Calculated properties

crystal & space group & system & method & remark & result \\
\hline
bond-breaking step SiBr$_{3}$N(CH$_{3}$)$_{2}$* → N(CH$_{3}$)$_{2}$* + SiBr$_{3}$* on the Mo/Si-terminated (110) slab of tetragonal MoSi$_{2}$ & - & - & r²SCAN+rVV10//rev-vdW-DF2 & not checked against measurements; an adsorbate has partly split & reaction energy relative to isolated adsorbed species, without coadsorbate interactions -0.08 eV \\
m-ZrO$_{2}$ & - & Ga–F complex (Ga$_{\mathrm{Zr}}$–F$_{\mathrm{O}}$), charge 0, on the O site with 3 Zr at 2.05 to 2.16 Å, atom: Zr with 6 O at 2.04 to 2.25 Å and 1 F at 2.19 Å, 2.2 Å from the defect & DFT (r2SCAN) & - & net Bader charge on Zr in the ground state 2.68 e; Zr Bader charge variation ΔQ with respect to the perfect lattice 0.01 e \\
wurtzite-phase Zn$_{0.67}$Mg$_{0.33}$O (0001) layer between two grounded Ru (0001) contacts & - & 8 cation planes thick, ordered alloy with zigzag chains of the rarer cation, hcp Ru strained to fit the film, abrupt single-domain model, planes counted from the interface that the polarization points away from & r²SCAN+rVV10 & not checked against measurements & out-of-plane polar off-centering of cations relative to anions in cation plane 1 0.61 angstrom; out-of-plane polar off-centering of cations relative to anions in cation plane 2 0.63 angstrom; out-of-plane polar off-centering of cations relative to anions in cation plane 3 0.63 angstrom; out-of-plane polar off-centering of cations relative to anions in cation plane 4 0.63 angstrom; out-of-plane polar off-centering of cations relative to anions in cation plane 5 0.63 angstrom; out-of-plane polar off-centering of cations relative to anions in cation plane 6 0.63 angstrom \\
bare (110)-oriented tantalum surface & - & surface Ta atom (bonded to 10 Ta, and to O of the adsorbate; 0.1 Å above the adsorbate-free surface's top heavy atom; one of 2 alike) beside the adsorbed product of the step OMe* → H2C=O* + H* (earlier: OMe is adsorbed alone), coverage 0.81 per nm² & r²SCAN on r²SCAN+rVV10 geometries & the product may have lower forms & Ta Bader charge (ground state) 0.32 e; net Bader charge of the core-ionized tantalum atom, core-hole charge included -0.37 e \\
free-standing (001) slab of polar orthorhombic (Pca21) Hf$_{0.5}$Zr$_{0.5}$O$_{2}$ with 6 cation layers & - & polar axis c, Hf and Zr in alternate planes, with 2 NH3 taken up on each face per 26 Å² cell, faces named by its polarization as cut & one-shot HSE06 on r²SCAN+rVV10 orbitals and geometries & not checked against measurements; the film left that phase as it relaxed, and what it became depends on the search; sensitive to the arrangement of H; the k-mesh can miss a band edge & ionization potential E$_{vac}$ − E$_{VBM}$ at the positively polarized surface 5.09 eV; ionization energy (IE) at the face with negative polarization charge 5.10 eV \\
amorphous-phase SiO$_{2}$, θ(F) = 4.1 nm⁻² & - & etch step (*O)3SiF + H(g) → (*O)2SiHF + *O• (H• breaking the Si-O back bond, from the Si side), at a site where one Si atom starts bonded to F at 1.56, O at 1.61, O at 1.62, O at 1.63 Å, 1.45 nm² cell & transition-state theory on rev-vdW-DF2//r²SCAN+rVV10 & r2SCAN+rVV10 missed its lab check on barriers; one patch of a glass that a learned potential made; one site of one small amorphous model; semilocal DFT tends to lower or remove radicals' barriers; the surface is metastable, as it has a lower form & log10(rate/s⁻¹) per free site, from the gas at 1 Torr and 25 °C -27.8; log10(rate/s⁻¹) per free site, from the gas at 1 Torr and 250 °C -13.7; log10(rate/s⁻¹) per free site, from the gas at 1 Torr and 600 °C -6.2 \\
antiferrodistortive SrTiO$_{3}$ & - & H–vacancy complex (H$_{\mathrm{i}}$–Va$_{\mathrm{O}}$), charge +1, on the O site with 2 Ti at 1.96 Å and 4 Sr at 2.67 to 2.85 Å, atom: Ti with 5 O at 1.85 to 1.97 Å and 1 H at 2.04 Å, 2.0 Å from the defect & r²SCAN ΔSCF & such values missed their lab check, which had only other elements; the H fills the vacancy & Ti 2p core-level shift relative to the perfect crystal -0.19 eV; initial-state contribution to the Ti 2p core-level shift relative to the perfect crystal -0.21 eV; screening contribution to the Ti 2p binding-energy shift with respect to the pristine crystal 0.02 eV \\
bare (001) surface of monoclinic HfO$_{2}$ & - & surface O atom (bonded to 2 Hf, and to Si of the adsorbate; 0.3 Å above the adsorbate-free surface's top heavy atom) beside reacted Si2Cl6 (split into Cl4Si2 (on O) and 2 × Cl (on Hf)), coverage 0.95 per nm² & HSE06 ΔSCF on r²SCAN+rVV10 geometries & its lab check passed, but had no case like this; the surface is metastable, as it has a lower form; other products may be lower & E$_{B}$(O 1s) (adsorbate-free surface E$_{vac}$ = 0, calibrated to one experimental line) 536.67 eV; O 1s BE shift from the substrate signal 0.62 eV \\
W-substituted R3m InGaZnO$_{4}$ (In-site fraction 4%, dopant density 4.9×10²⁰ cm⁻³) & - & crystal with Ga and Zn in separate layers, periodic array of neutral dopants, at the undoped r2SCAN lattice, site symmetry 3m, no spin-orbit coupling & TASK on r²SCAN geometries & not checked against measurements; dopant states pin the Fermi level, so the carrier count is an estimate & Fermi level position with respect to the conduction band edge (E$_{F}$ − E$_{c}$) 0.391 eV \\
zinc-blende AlAs & F-43m & S migration by the interstitial mechanism, path: the lowest for long-range travel, charge 0 & DFT (r2SCAN) & not checked against measurements & migration energy 0.84 eV; migration volume ΔV$_{m}$ = ∂E$_{m}$/∂P 2.9 Å³; minimum ∂E$_{m}$/∂ε$_{biax}$ over orientations, (001) plane, tensile strain positive -41 meV/%; dE_m/dε for in-plane biaxial strain, (001) plane (ε > 0 in tension, max. over orientations) 38 meV/%; lowest (signed) strain coefficient of the migration energy among orientations, under uniaxial tension along [110] -32 meV/%; max. dE_m/dε over orientations (uniaxial stress ∥ [110], tensile ε > 0) 69 meV/% \\
Si on C's site near the interface of nitrided SiO2 on the polar faces of 4H-SiC & - & 6.4 Å into the 4H-SiC from interface 1, the Si face, (0001), of 4H-SiC against nitrided SiO2, at a site bonded to 4 Si & hybrid DFT (HSE06) & one site in one model; this method missed its lab check & (+1/0) charge transition level above the VBM of 4H-SiC 0.40 eV; +1/0 ionization level below the CBM of 4H-SiC 2.73 eV; E(+1/0) − E$_{V}$, with E$_{V}$ of amorphous SiO$_{2}$ 2.88 eV; CTL (+1/0) depth below the a-SiO$_{2}$ CBM 4.59 eV \\
amorphous Ga-Zn oxide (Ga:Zn = 1:2) & - & O atom (bonded to 2 Ga and 1 Zn; 3.64 Å from the defect) at an O vacancy (charge 0; the missing O was bonded to 4 Zn; nearest metals Zn at 1.4 Å, Zn at 1.4 Å, Zn at 1.7 Å, Zn at 3.1 Å and Zn at 3.4 Å) & DFT (r2SCAN) & not checked against measurements; a learned potential made the glass; with the core hole its sign may differ & initial-state O 1s core-level binding energy shift relative to the O average in the defect-free film -0.11 eV; initial-state ΔBE(O 1s) vs. the same atom without the defect -0.14 eV \\
Ga dangling bond (two Sb and one O neighbours) near the interface of Al$_{2}$O$_{3}$ on Ga-terminated GaSb(001) & - & 0.0 Å into the GaSb from interface 1, the upper cation-terminated (001) face of GaSb against Al2O3 & hybrid DFT (HSE06) & one site in one model; a metastable level; this method failed its lab check on Si and SiC & (+1/0) charge transition level below the CBM of GaSb 0.11 eV; E(+1/0) − E$_{V}$, with E$_{V}$ of amorphous Al$_{2}$O$_{3}$ 3.52 eV; CTL (+1/0) depth below the a-Al$_{2}$O$_{3}$ CBM 1.91 eV; (0/-1) charge transition level below the CBM of GaSb 0.27 eV \\
hydroxylated rutile SnO$_{2}$(110) (OH_t 4.7 nm⁻², OH_br 4.7 nm⁻²) & - & C atom (in C2H6GaO; bonded to 2 H, C and Ga) of the adsorbed product of the step O-GaEt2* + H2O → O-GaEt(OH)* + C2H6 (earlier: GaEt3 binds at O-H and loses Et as C2H6), coverage 0.78 per nm² & HSE06 ΔSCF on r²SCAN+rVV10 geometries & its lab check passed, but had no case like this; the product may have lower forms & E$_{B}$(C 1s) (adsorbate-free surface E$_{vac}$ = 0, calibrated to one experimental line) 289.32 eV \\
(0001) face of β-Si$_{3}$N$_{4}$ bearing 6.0 NH$_{2}$ and 6.0 NH per 100 Å² & - & reaction N-Si(SiCl3)(NH2)2* + NH3 → N-Si(NH2)3* + SiHCl3 (co-reactant's ligand exchange; following N-H* + Si2Cl6 → N-Si(SiCl3)Cl2* + HCl and then N-Si(SiCl3)Cl2* + NH3 → N-Si(SiCl3)Cl(NH2)* + HCl and then N-Si(SiCl3)Cl(NH2)* + NH3 → N-Si(SiCl3)(NH2)2* + HCl; the grafted Si is bonded to one NH of the surface; SiCl3 = trichlorosilyl), 1.50 nm² cell & transition-state theory on HSE06-D3(BJ)//r²SCAN+rVV10 with a CCSD(T) cluster correction & r2SCAN+rVV10 missed its lab check on barriers & log10(r/s⁻¹) per free site from the gas at 1 Torr and 100 °C -5.4; log10(r/s⁻¹) per free site from the gas at 1 Torr and 200 °C -4.0; log10(r/s⁻¹) per free site from the gas at 1 Torr and 300 °C -3.1; log10(r/s⁻¹) per free site from the gas at 1 Torr and 400 °C -2.4; log10(k/s⁻¹) from the adsorbed state at 100 °C -0.1; log10(k/s⁻¹) from the adsorbed state at 200 °C 2.2 \\
Ti substituting for Sc at the coincidence interface of Al3Sc(111) with N-terminated wurtzite AlN(000-1) & - & one solute atom per 1.16 nm², matched at 4:13 surface cells, rotated by 13.9°, AlN strained by 3.2% and 3.2% & RPBE & the same calculation in r2SCAN missed its lab check; an idealized interface, with no sites tried inside the AlN; the conductor would break within itself first; the fracture surfaces are metastable & free-surface minus interface segregation energy per solute atom (Rice-Wang, negative = embrittling), with the solute on the Al$_{3}$Sc fracture surface -0.23 eV \\
chlorinated α-phase Al$_{2}$O$_{3}$(0001) bearing 5.1 terminal chlorine (Cl) and 5.1 bridging OH groups per nm² & - & surface O atom (bonded to 2 Al, and to Si of the adsorbate; 2.0 Å below the adsorbate-free surface's top heavy atom) beside the adsorbed product of the step O-H* + SiH(NMe2)3 → O-SiH(NMe2)2* + HNMe2, coverage 0.73 per nm² & r²SCAN ΔSCF on r²SCAN+rVV10 geometries & its lab check passed, but had no case like this; the product may have lower forms & E$_{B}$(O 1s) (adsorbate-free surface E$_{vac}$ = 0, calibrated to one experimental line) 539.19 eV; O 1s BE shift from the substrate signal 1.07 eV; O 1s CLS in the initial-state approximation, relative to the substrate peak 1.32 eV; final-state contribution to the O 1s core-level shift relative to the substrate peak -0.25 eV \\
AlSb:Si (F-43m, N_Si = 2.7×10²⁰ cm⁻³, 1.56% of Al sites) & - & periodic array of neutral dopants, at the undoped r2SCAN+rVV10 lattice, no spin-orbit coupling & TASK on r²SCAN geometries & not checked against measurements; one dopant per cell can't show mixed charge states & number of mobile carriers per dopant in the bands of the host 0.00 \\
SiIOCH(CH$_{3}$)$_{2}$/Ti$_{5}$Si$_{3}$(0001) with mixed Si/Ti termination & - & - & rev-vdW-DF2 & the program warned about an electronic state & minimum bond length from adsorbed-species oxygen to surface titanium 2.07 angstrom; minimum bond length from adsorbed-species silicon to surface titanium 2.44 angstrom; minimum bond length from adsorbed-species iodine to surface titanium 2.87 angstrom; d(C–C) in the adsorbate 1.52 angstrom; adsorbate C–O bond length 1.47 angstrom; adsorbate O–Si bond length 1.75 angstrom \\
interstitially incorporated Zn in amorphous Ni$_{50}$Ta$_{50}$ & - & relaxed from the largest voids, mean over sites & DFT (r2SCAN) & a learned potential made the glass & net atomic charge of Zn at its resting site from Bader analysis -0.38 e; Bader atomic volume of Zn in the relaxed resting position 13.4 Å³; m_Zn at the local minimum 0 μ_B; minimum interatomic distance to Zn at its resting site 2.36 angstrom \\
c-In$_{2}$O$_{3}$ & - & substitutional Rh impurity at the In site, on the In site with 6 O neighbours at a mean 2.18 Å, net spin 1 μB at charge +1 and 0 μB at charge 0 & HISS & - & ΔQ (+1/0) 1.36 amu^½ Å; maximum atomic displacement between charge states +1 and 0 0.10 angstrom \\
W & Pm$\bar{3}$n & P at a vacancy trap site, the lowest of the inequivalent W sites, vacancies in equilibrium, under 1 bar each of PH3 and H2, if no compound forms & DFT (r2SCAN) & not checked against measurements & log10 of the equilibrium concentration of dissolved P in atoms per host atom at 100 °C -11.6; log10 of the equilibrium concentration of dissolved P in atoms per host atom at 400 °C -5.6; log10 of the equilibrium concentration of dissolved P in atoms per host atom at 800 °C -2.7 \\
isolated Zn adatom at the A-type step (square microfacet) of Co(0001) & - & - & r²SCAN+rVV10 & - & energy change on moving from the terrace to the foot of the step -0.449 eV \\
cleavage of bromine from surface-bound SiH$_{2}$Br$_{2}$, with SiH$_{2}$Br and Br both staying adsorbed, on Mo$_{5}$Si$_{3}$(110) terminated by silicon & - & - & RPBE//rev-vdW-DF2 & it probably has a faster way to split & barrier height from the adsorbed reactant to the transition state 0.70 eV; saddle-point energy with respect to the gaseous reactant 0.22 eV \\